DFT results

Li3Al3Se4S2 (Pna21) by r²SCANh → volume 22.0 Å³ per atom
FeB-type HfB (Pnma) by DFT (PBE) → volume 13.0 Å³ per atom
K2CoO2 (Pnma) by r²SCAN+rVV10 → volume 18.5 Å³ per atom
YOBr (P4/nmm) by optB86b-vdW → volume 20.5 Å³ per atom